Task: estimate the r²SCAN+rVV10//rev-vdW-DF2 result for the reaction NH2* → NH* + H* on Ir(211) precovered with 9.1 NH per nm² (surface cell area 1.09 nm²) (remark: not checked against measurements; the layer rearranges into a higher form than its reference, and a lower one may exist).
Answer: ΔEr (each adsorbed species calculated separately) 0.62 eV

Q: What does optB88-vdW//rev-vdW-DF2 give for the reaction HCl* + O* → OH* + Cl* on Mo(110) (remark: not checked against measurements)?
A: The ΔEr (each adsorbed species calculated separately) is -1.35 eV.

Q: What does rev-vdW-DF2//r²SCAN+rVV10 give for the reaction O-H* + Ru(C6H6)(chd) → O-Ru(chd)(C6H6·H)* (Ru(C6H6)(chd) = (benzene)(1,3-cyclohexadiene)ruthenium) on a-HfO2 with an OH site density of 6.7 sites/nm² (1.19 nm² supercell) (remark: not checked against measurements; one patch of a glass that a learned potential made)?
A: The energy of the adsorbed products relative to the separated reactants, with surface annealing is -0.08 eV.

Task: estimate the PBE0-D3(BJ) on r²SCAN+rVV10 geometries result for the reaction P=O + H2O → P(OH)-OH of one molecule with one P=O bond in P-doped amorphous SiO2 (PSG) with eight Si atoms for every P atom (simulation cell Si32P4O74) (lowest value found among bonds of this type) (remark: the same calculation in r2SCAN+rVV10 missed its lab check on reaction energies; the glass is a bond-switching model).
Answer: reaction energy relative to the gas-phase molecule and the pristine glass (negative = exothermic) -0.05 eV

Q: What does rev-vdW-DF2//r²SCAN+rVV10 give for the reaction SiHCl3 → SiHCl2* + Cl* on Si(100)-p(2×2) (bare surface, buckled dimers) (1.18 nm² supercell) (remark: not checked against measurements)?
A: The adsorbed-product state energy with respect to the isolated reactants is -2.30 eV.

Q: What does r²SCAN+rVV10 give for the reaction Si-N + HCl → Si-Cl + H-N of one molecule with one Si-N bond in amorphous SiCN:H dielectric whose H atomic fraction is 39% (represented by Si36N22C28H54) (on average for 3 bonds taken as representative) (remark: this method missed its lab check on reaction energies; the glass is a bond-switching model; many such bonds gave no path)?
A: The reaction energy relative to the gas-phase molecule and the pristine glass (negative = exothermic) is -0.59 eV.

Q: What does optB88-vdW//rev-vdW-DF2 give for Cl abstraction from SiCl3N(C(CH3)(NCH3))(CH3)* by the Si-terminated NiSi2(111) surface to give SiCl2N(C(CH3)(NCH3))(CH3)* and Cl* (remark: not checked against measurements; a lower, chelated state may have been missed)?
A: The ΔEr (each adsorbed species calculated separately) is -1.22 eV.

Q: What does r²SCAN+rVV10//rev-vdW-DF2 give for the reaction SiCl3CH3* → SiCl2CH3* + Cl* on Si-terminated tetragonal WSi2(112) (remark: not checked against measurements)?
A: The ΔEr (each adsorbed species calculated separately) is -1.46 eV.

Q: What does r²SCAN+rVV10//rev-vdW-DF2 give for the reaction WO* → W* + O* on W(110) (remark: this method puts whole depositions too far uphill)?
A: The ΔEr (each adsorbed species calculated separately) is -0.68 eV.

Q: What does optB88-vdW//r²SCAN+rVV10 give for the reaction C6H4N3* + H* → benzotriazole at a full inhibitor layer of benzotriazole (bound by benzotriazole + NH2* → C6H4N3* + NH3; 3.4 per nm²) on amorphous Si3N4 with surface densities of 4.3 NH2 and 4.3 NH per nm² (1.16 nm² supercell) (remark: r2SCAN+rVV10 missed its lab check on layers' densities and losses; its edge-sharing tetrahedra may be unusually reactive; one patch of a glass that a learned potential made; the slab has a lower form)?
A: The reaction energy ΔE, products in the adsorbed state is 3.20 eV, the reaction energy to the separated products is 3.74 eV and the reaction energy for desorption of the gaseous product is 0.54 eV.

Task: estimate the rev-vdW-DF2 result for the reaction AlH3F* + RuF4* → RuHF4* + AlH2F* on the Al-terminated RuAl(100) surface (remark: this method puts whole depositions too far uphill).
Answer: ΔEr (each adsorbed species calculated separately) 0.85 eV

Task: estimate the RPBE//rev-vdW-DF2 result for the reaction CH3N(CH3)CH2CH2NCH3* → CH3N(CH3)CH2CHNCH3* + H* on Ni/Si-terminated NiSi(111) (remark: not checked against measurements).
Answer: ΔEr (each adsorbed species calculated separately) -0.32 eV

Task: estimate the r²SCAN+rVV10 result for the etch step (*O)3ZrF + HF(g) + H2O(g) → (*O)2ZrF2···*OH + H2O(g) (HF adding across the Zr-O back bond, with H2O as the proton's relay; Zr in place of the reacting Si atom) on α-cristobalite SiO2(101) with 4.9 single silanols per nm² (1.63 nm² cell) (remark: not checked against measurements).
Answer: ΣE(isolated products) − ΣE(isolated reactants) -1.05 eV, rxn energy (sep. reactants → sep. products, best site found) -1.39 eV and reaction energy ΔEr (free reactants to adsorbed products, desorption excluded) -1.90 eV

Q: What does r²SCAN+rVV10//rev-vdW-DF2 give for the reaction Ti(CH3CH(CH3)O)3(NH3)* → Ti(CH3CH(CH3)O)3* + NH3* on N/Ti-terminated TiN(100) (remark: this method puts whole depositions too far uphill)?
A: The ΔEr (each adsorbed species calculated separately) is 0.23 eV.

Q: What does r²SCAN+rVV10//rev-vdW-DF2 give for the reaction Mo((CH3)3CN)2(CH3NCH2)(N(CH3)2)* → Mo((CH3)3CN)2(N(CH3)2)* + CH3NCH2* on Mo/N-terminated β-Mo2N(001) (remark: this method puts whole depositions too far uphill; the program warned about an electronic state)?
A: The ΔEr (each adsorbed species calculated separately) is -0.57 eV.

Q: What does r²SCAN+rVV10//rev-vdW-DF2 give for the reaction Ru(cyclo[C(C(CH3)2)CHCHC(CH3)CHCH])* → Ru* + cyclo[C(C(CH3)2)CHCHC(CH3)CHCH]* on Ru(0001) (remark: this method puts whole depositions too far uphill)?
A: The ΔEr (each adsorbed species calculated separately) is -0.48 eV.

Task: estimate the rev-vdW-DF2 result for the loss of Cl from Al(CH3CH(CH2)CH3)Cl* to form Al(CH3CH(CH2)CH3)* and Cl* on the mixed Al/Co termination of CoAl(110) (remark: this method puts whole depositions too far uphill).
Answer: ΔEr (each adsorbed species calculated separately) -0.22 eV

Q: What does RPBE//rev-vdW-DF2 give for the reaction SiH3F* → SiH2F* + H* on Si-terminated C54-TiSi2(111) (remark: not checked against measurements)?
A: The ΔEr (each adsorbed species calculated separately) is -0.14 eV.

Task: estimate the RPBE//rev-vdW-DF2 result for the loss of one H atom from adsorbed ScHBr2 to the Al/Sc-terminated Al3Sc(111) surface, leaving ScBr2* and H* (remark: this method puts whole depositions too far uphill).
Answer: ΔEr (each adsorbed species calculated separately) -0.14 eV

Task: estimate the RPBE//rev-vdW-DF2 result for dissociation of adsorbed CHCC into CCC* and H* on Al-terminated Al3Ta(110) (remark: not checked against measurements).
Answer: ΔEr (each adsorbed species calculated separately) 0.57 eV

Task: estimate the RPBE//rev-vdW-DF2 result for the reaction Rh(C2H4)2(acac)* + O* → Rh(C2H4)2* + CH3C(O)2CHC(CH3)O* on Rh(211) (acac: acetylacetonate) (remark: this method puts whole depositions too far uphill; a pose with a barely broken bond is lower).
Answer: ΔEr (each adsorbed species calculated separately) -0.01 eV

Task: estimate the r²SCAN on r²SCAN+rVV10 geometries result for the reaction Zr-O + HCl → Zr-Cl + H-O of one molecule with one Zr-O bond in a-ZrO2 (lowest value found among bonds of this type) (remark: the same calculation in r2SCAN+rVV10 missed its lab check on reaction energies; a learned potential made the glass; the search is unsure in glasses with a metal; includes a lasting rearrangement of the glass).
Answer: reaction energy relative to the gas-phase molecule and the pristine glass (negative = exothermic) -0.30 eV

Task: estimate the ωB97M-V//r²SCAN+rVV10 result for the reaction Si(nPr)Cl3 → SiC3H7Cl2* + Cl* (Si(nPr)Cl3 = trichloro(propyl)silane) on a-Al2O3 with an OH site density of 7.2 sites/nm² (1.11 nm² supercell) (remark: not checked against measurements; one patch of a glass that a learned potential made; other bonds change too; the slab has a lower form).
Answer: energy of the adsorbed products relative to the separated reactants, with surface annealing -1.61 eV

Task: estimate the RPBE//r²SCAN+rVV10 result for the reaction SiHCl(g) → SiHCl* (addition to dangling bonds; the Si atom bridges the two sites) at the two atoms of one dimer (bare Ge and bare Ge) on otherwise Cl-covered Si(001)-2×1 (2.36 nm² cell) (remark: not checked against measurements).
Answer: reaction energy relative to the separated reactants -1.91 eV